Calculated properties

low-cristobalite SiO2 (101) facet terminated by single silanols at 4.9/nm², N atom (in C4H14HfN3; bonded to 2 C and Hf; one of 2 alike) of the adsorbed product of the step O-Hf(C5H5)(NMe2)2* + NH3 → O-Hf(NH2)(NMe2)2* + CpH (earlier: HfCp(NMe2)3 binds at O-H and loses NMe2 as HNMe2), coverage 0.61 per nm²
functional: HSE06 ΔSCF on r2SCAN+rVV10 geometries
remark: not checked against measurements; the product may have lower forms
core-level N 1s binding-energy shift (relative to N bonded to 2 C and Hf in gaseous HfCp(NMe2)3, a mean over 3 such atoms): 0.19 eV

amorphous HfO2 bearing 6.7 OH groups per square nanometer, N atom (bonded to 2 H and C, and to Hf of the surface) of intact adsorbed tBuNH2, coverage 0.84 per nm²
functional: r2SCAN ΔSCF on r2SCAN+rVV10 geometries
remark: not checked against measurements; one small patch, and a learned potential made the glass
core-level N 1s binding-energy shift (relative to N bonded to 2 H and C in gaseous tBuNH2): -0.33 eV
initial-state part of the N 1s shift (relative to N bonded to 2 H and C in gaseous tBuNH2): 1.27 eV
final-state (screening) part of the N 1s shift (relative to N bonded to 2 H and C in gaseous tBuNH2): -1.60 eV